Q: What does DD-RSH-CAM give for a substitutional nickel impurity at the molybdenum site in 3R-MoS2 (#160)?
A: The distance from the Ni atom to its nearest neighbour, S (charge -3) is 2.32 Å and the displacement of the Ni atom from the lattice site (charge -3) is 0.41 Å.

Task: estimate the DD-RSH-CAM result for interstitial Ni in wurtzite CdS (P63mc).
Answer: distance from the Ni atom to its nearest neighbour, S (charge +2) 2.55 Å and distance from the Ni atom to its nearest neighbour, S (charge +1) 2.32 Å